DFT results

Al2PN (space group P4/mmm, tetragonal) was studied in TM (remark: doubtful: the cell and its end members may not have kept one structure), where its E_mix (ref. AlN and AlP, both Fm-3m) equals 607.3 meV/atom.